Simulation summary

Fe2Se3 in Imm2, #44; DFT (r2SCAN); bulk modulus B0: 24 GPa
Mn5FeIr2 in P4/mmm, #123; DFT (r2SCAN); density: 10.93 g/cm^3; energy relative to competing phases: 21 meV atom⁻¹; atomisation energy per atom: 4.70 eV/atom; N(EF): 0.37 per eV per atom
Ta2NiO4Se2 in Pm; r²SCAN+rVV10; density: 8.12 g/cm^3; energy relative to competing phases: 59 meV atom⁻¹; atomisation energy per atom: 6.38 eV/atom; N(EF): 0.08 per eV per atom
MnAl2VSe5 in Cm, #8; DFT (r2SCAN); ΔHf: -1.0 eV/atom
Mg2(CH2O2N)(BO3) in Ama2, #40; r²SCAN+rVV10; mean atomic volume: 13 Å^3/atom
Cu2Ga2TaSe5 in Pm, #6; r²SCAN+rVV10; density: 6.49 g/cm^3; energy relative to competing phases: 115 meV atom⁻¹; atomisation energy per atom: 4.14 eV/atom; N(EF): 0.01 per eV per atom
Ni2FeSbO6 in Pna21; r²SCAN+U; calculated band gap: 2.0 eV
TiMoPt2 in P21/m; DFT (r2SCAN); mean atomic volume: 15 Å^3/atom